{"compound": "ordered NaIn₀.₅Al₀.₅Sn₂", "space_group": "P2₁", "system": "temperature: 300", "method": "Boltzmann equation in r2SCAN+rVV10", "smallest principal value of the lattice thermal conductivity tensor at room temperature from the Boltzmann transport equation with r²SCAN [W/(m·K)]": 0.91, "max-to-min anisotropy ratio of the phonon thermal conductivity at room temperature from r²SCAN BTE calculations": 1.31, "r2SCAN BTE mode-averaged phonon linewidth normalized by frequency at room temperature [%]": 3.05, "ratio of coherence conductivity κ_c to total lattice thermal conductivity κ_L at room temperature (BTE with the r2SCAN functional) [%]": 11.35}